harmonic transition-state theory on RPBE//rev-vdW-DF2 gives the decomposition of NH<sub>3</sub>* to NH<sub>2</sub>* + H* on the (0001) surface of ruthenium precovered with ethylbenzene at 1.3 molecules per square nanometer (1.59 nm² cell, PhEt: ethylbenzene) a log10(k<sub>f</sub>/s⁻¹) at 200 °C of -2.5, a log10(k<sub>f</sub>/s⁻¹) at 300 °C of 0.2, a log10(k<sub>f</sub>/s⁻¹) at 400 °C of 2.1, a log10(k<sub>rev</sub>/s⁻¹) at 300 °C, per site at unit coverages of -0.4 and a log10 of the reactive sticking coefficient at 300 °C, neglecting site blocking by the layer of -12.3.